First-principles data

According to ωB97X-D3(BJ), the reactant complex of the gas-phase protolysis TiCp(OH)Cl2 + H2O → TiCp(OH)2Cl + HCl (2S+1 = 1) has a length of the Ti–Cl bond that is cleaved in the reaction of 2.25 angstrom, a Mayer bond order of the Ti–Cl bond broken in the reaction of 1.02, a length of the H–O bond that is cleaved in the reaction of 0.97 angstrom, a Mayer bond order of the H–O bond broken in the reaction of 0.97, a Ti–O separation for the bond created by the reaction of 3.41 angstrom and a Mayer bond order of the new Ti–O bond made by the reaction of 0.08.